Simulation summary

PET-OMAD-S (machine-learned potential) predicts that trigonal C2 Si1 V1 in P3m1 ((0001)-plane biaxial strain: -1.6%) has a volume of 11 Å³/atom. HSE06@PBE predicts that rhombohedral Li1 Na1 Nb2 O6 in R32 has a calculated band gap of 4.3 eV. GGA-PBEsol gives monoclinic titanium orthosilicate in P2 (uniaxially strained by +1.6% along [010], zero transverse strain) an energy relative to the unstrained cell of 0.244 meV/atom and a uniaxial stress, positive in tension of 0.677 GPa. GGA-PBE gives δ′-Ti2N in I41/amd a density of states within about 0.2 eV of the Fermi level of 0.442 states/eV per atom. GGA-PBE predicts that orthorhombic ordered In0.8Al0.2P in Imm2 ((100)-plane biaxial strain: -1.6%) has a longest distance from In to its first shell of neighbours of 2.563 Å and a strain normal to the (100) plane of 1.104 %. PET-OMat-S (machine-learned potential) gives monoclinic Hf3 N6 Ti2 W1 in Pm a lowest optical phonon at the zone centre (negative if imaginary) of 90.25 cm⁻¹. GGA-PBEsol gives monoclinic As1 Ga1 In1 Sb1 in C2/m a lattice constant a of 5.940 Å, a lattice constant b of 5.637 Å, a lattice constant c of 6.097 Å, a density of 7.048 g/cm³, a mean distance to the nearest neighbour of 2.818 Å and a β of the conventional cell of 118.4 °. PET-MAD-S 1.6 (machine-learned potential) gives rhombohedral ordered PbS0.5Se0.5 in R-3m (-0.5% [1-100] uniaxial strain) an energy relative to the unstrained cell of 0.102 meV/atom and a uniaxial stress, positive in tension of -0.237 GPa.